crystal & system & functional & remark & result \\
\hline
CF3C(O)CHC(CF)O(ads) → CF2C(O)CHC(CF)O(ads) + F(ads) on Al/Cu-terminated θ-CuAl2(101) & - & optB88-vdW//rev-vdW-DF2 & not checked against measurements & surface reaction energy ΔE, each adsorbate in its own cell -0.73 eV \\
Si-site Mg at the symmetric tilt grain boundary with (112) boundary plane and [1-10] tilt axis in C11b WSi2 & substituting on the most compressed Si site, one solute atom per 0.82 nm² & r2SCAN & not checked against measurements & solute segregation energy, referenced to a substitutional site in bulk WSi2 (negative values favour segregation) 0.04 eV \\
decomposition of H2O* to OH* + H* over Ru(0001) in the presence of coadsorbed cyclopentadienyl (Cp) at 1.9 nm⁻² & 1.59 nm² cell & optB88-vdW//rev-vdW-DF2 & the same calculation in rev-vdW-DF2 missed its lab check on clean surfaces' barriers; the clean surface's cell may differ in width & TS energy shift, covered minus clean surface, gas-referenced -0.08 eV \\
amorphous InGaZnO_x (In/Ga/Zn molar ratio 2/1/1) & O atom (bonded to 2 In and 2 Ga; 2.91 Å from the defect) at an O vacancy (charge +2; the missing O was bonded to 2 In and 1 Ga; nearest metals In at 2.0 Å, In at 2.3 Å, Ga at 2.5 Å, In at 3.1 Å and In at 3.4 Å) & r2SCAN & such values missed their lab check; a learned potential made the glass; includes a lasting rearrangement of the glass & C_Q (e²qQ/h) of ¹⁷O 3.35 MHz; electric-field-gradient (EFG) asymmetry η 0.73 \\